Simulation summary

2×1-reconstructed Si(001) with all other surface sites terminated by H, reaction Sb(CH3)3(g) → Sb(CH3)2* + CH3* (dissociative adsorption) at the two atoms of one dimer (bare Si and bare Si), 2.36 nm² cell by HSE06-D3(BJ)//r2SCAN+rVV10 (remark: not checked against measurements) => adsorption energy before reaction (negative if bound) -1.74 eV, reaction energy (from the separated reactants to the product) -3.26 eV
indium gallium oxide (amorphous, 1 In per 2 Ga), O atom (neighbours Ga at 2.01 Å (which has 5 O), Ga at 2.07 Å (4 O), Ga at 2.11 Å (3 O), In at 2.17 Å (6 O); 2.64 Å from the defect) at an O vacancy holding one H (charge 0; as H on metal; the missing O was bonded to 3 Ga; nearest metals Ga at 1.6 Å, Ga at 1.9 Å, Ga at 2.3 Å, In at 3.3 Å and In at 3.7 Å) by r2SCAN (remark: a learned potential made the glass; it may ionize in a larger cell; this form is never the stable one in HSE06) => net s spin on the atom (in its PAW sphere) 0.015 electrons, net p spin on the atom (in its PAW sphere) 0.090 electrons
amorphous InGaZnO4 with 6.9 OH per nm², band of the antisymmetric Si-O stretch of O bonded to Ga and Si (mixed with the Ga-O stretch of O bonded to Ga and Si; one mode per cell) at the reacting site after the step O-H* + O-SiH2(NHtBu)* → (O)2SiH2* + tBuNH2 (earlier: SiH2(NHtBu)2 binds at O-H and loses NHtBu as tBuNH2), 1.2 nm² cell by PBEsol (remark: not checked against measurements; one small patch, and a learned potential made the glass; the product may have lower forms) => infrared intensity (per cell, field normal to the surface) 3.1 km/mol
amorphous In-Zn oxide (In:Zn = 1:3), Zn atom (neighbours O at 1.93, 1.96 and 1.96 Å; H at 1.84 Å; nearest metal In at 3.09 Å; 1.84 Å from the defect) at an O vacancy holding one H (charge +1; as H on metal; the missing O was bonded to 1 In and 3 Zn; nearest metals In at 1.8 Å, Zn at 2.1 Å, Zn at 2.2 Å, Zn at 2.2 Å and In at 3.3 Å) by LAK ΔSCF on r2SCAN geometries (remark: not checked against measurements; a learned potential made the glass; without the cell's charged background, about 0.2 eV higher per unit of positive charge) => core-level Zn 2p binding-energy shift (relative to its element's mean in the defect-free film) 0.16 eV
NH₃ adsorbate on Ir(211) precovered with ethylcyclopentadienyl at an areal density of 1.6 nm⁻², 1.82 nm² cell by r2SCAN+rVV10//rev-vdW-DF2 (remark: the same calculation in rev-vdW-DF2 missed its lab check on clean surfaces; the clean surface's cell may differ in width) => change in adsorption energy from the clean surface (positive if weaker) 0.34 eV
monoclinic HfO₂, S_O–Hᵢ center, on the O site with 3 Hf neighbours at a mean 2.08 Å, net spin 0 μB at charge +1 and 1 μB at charge 0 by r2SCAN (remark: one charge is never the lowest (negative U); the host also self-traps holes; such values missed their lab check) => emission width at 0 K (hole capture at charge 0) 0.51 eV
OH⁻-mediated Al–P bond scission in the AlP model cluster Al(OH)₂(H₂O)-PH₂ in water, 3 further explicit waters, etchant at 1 mol/L, hydrolysis by ωB97M-V/SMD//B3LYP-D4 (remark: this method missed its lab check; the change with temperature is unreliable; the metal has fewer neighbors than in many solids, so may react far more easily than its film; the metal may hold too few waters; ωB97M-V's barriers on metals are below measured ones) => Gibbs energy barrier at 80 °C (largest rise from the reactants or any minimum reached first) 30.6 kJ/mol, log10 of the Eyring rate per bond in s⁻¹ (80 °C, 1 mol/L of etchant) 8.3
gallium zinc oxide (amorphous, 1 Ga per 2 Zn), Zn atom (bonded to 4 O at 1.90 to 2.15 Å), defect-free, quenched sample 7 by r2SCAN (remark: such values missed their lab check; a learned potential made the glass) => quadrupole coupling C_Q of ⁶⁷Zn -23.0 MHz, field-gradient asymmetry η 0.75
Zr₂Al₂O₇ in non-crystalline form, one Ne atom by PBE0-D3(BJ) on r2SCAN+rVV10 geometries (remark: not checked against measurements; a learned potential made the glass) => solution energy at the lowest site (from the free gas, negative if bound, median over 5 cells) 0.43 eV
cubic BAs, Agᵢ, in the growth that favours it most, with chemical potentials relative to the elements of 0 eV for Ag by r2SCAN with HSE06 band edges + a hydrogenic model with r2SCAN's band mass (remark: a lower state may be missing; not checked against measurements) => formation energy with Fermi level at valence band top (charge 0) 7.37 eV
hydroxylated (0001) surface of α-Al₂O₃ with a bridging OH density of 15.3 nm⁻², Co atom (in C2CoO2; bonded to 2 C, and to 2 O of the surface) of the adsorbed product of the step O-H* + CoCp(CO)2 → O-Co(CO)2* + CpH, coverage 0.73 per nm² by r2SCAN+rVV10 (remark: the product may have lower forms) => shortest bond length Co-C 1.69 Å, longest bond length Co-C 1.72 Å, shortest bond length Co-O (to the surface) 1.84 Å, longest bond length Co-O (to the surface) 1.97 Å, height above the adsorbate-free surface's top heavy atom 1.4 Å
SiO₂(101) (α-cristobalite, 4.9 single silanols/nm²), band of the antisymmetric N-C stretch of CH3 bonded to N (3 modes per cell) at the reacting site after the step B-O-H* + Hf(NMe2)4 → B-O-Hf(NMe2)3* + HNMe2 (earlier: BCl3 binds at O-H and loses Cl as HCl, then H2O replaces the grafted group's Cl with OH, releasing HCl (twice)), 1.6 nm² cell by r2SCAN+rVV10 (remark: such values missed their lab check in r2SCAN+rVV10; the product may have lower forms) => harmonic wavenumber (intensity-weighted mean) 1162 cm-1, harmonic wavenumber with D in place of H 1156 cm-1